First-principles data

We ran SevenNet-l3i5 (machine-learned potential) on rhombohedral As1 P1 Pb2 Rb2 in R3m and found that its ΔE_f is -0.33 eV per atom.
We ran optB86b-vdW on Au8Cd3 in C2/m (remark: doubtful: it includes the strain energy of another functional's geometry) and found that its ΔE_f is -0.13 eV per atom.
We ran DFT (LDA) on HfRu4Zn2Ge in P4/mmm (remark: doubtful: it includes the strain energy of another functional's geometry) and found that its ΔE_f is -0.27 eV per atom.
We ran PET-OMat-S (machine-learned potential) on hexagonal Re1 Se1 Te1 in P6₃mc (remark: doubtful: it includes the strain energy of another functional's geometry) and found that its ΔE_f is 0.05 eV per atom.
We ran SevenNet-l3i5 (machine-learned potential) on rhombohedral La2 O6 Pb1 Sr1 in R-3 and found that its ΔE_f is -2.53 eV per atom.
When tetragonal Fe1 Y4 Zn3 in P4/mmm is calculated with DFT (r2SCAN), the ΔE_f is -0.24 eV per atom.
When orthorhombic K1 Se6 U2 in Immm is calculated with MACE-MPA-0 (machine-learned potential), the ΔE_f is -1.07 eV per atom.
We ran DFT (r2SCAN) on monoclinic O4 Se1 Sr5 in C2/m and found that its ΔE_f is -2.76 eV per atom.
We ran BLYP on tetragonal Hf4 N4 Ti1 in I4/m (remark: doubtful: it includes the strain energy of another functional's geometry) and found that its ΔE_f is -1.67 eV per atom.
We ran DFT (PBEsol) on trigonal Cu2 In1 Ni2 Pd1 in P3m1 and found that its ΔE_f is -0.06 eV per atom.
When rhombohedral Ga2 Ge1 O6 Zn1 in R3 is calculated with DFT (LDA), the ΔE_f is -2.15 eV per atom.
When trigonal Co3 Cu1 Ni2 in P3m1 is calculated with BLYP (remark: doubtful: it includes the strain energy of another functional's geometry), the ΔE_f is 0.08 eV per atom.
When orthorhombic Mo1 S8 Ta1 Ti2 in Pmm2 is calculated with rev-vdW-DF2, the ΔE_f is -1.21 eV per atom.
We ran WC on tetragonal Cd2 S3 Se1 Sn2 in I4/mmm (remark: doubtful: it includes the strain energy of another functional's geometry) and found that its ΔE_f is -0.52 eV per atom.
We ran WC on tetragonal Pb1 S5 Sn4 in I4 (remark: doubtful: it includes the strain energy of another functional's geometry) and found that its ΔE_f is -0.48 eV per atom.
When Zr5Co in Cmmm is calculated with PET-OMat-S (machine-learned potential), the ΔE_f is -0.06 eV per atom.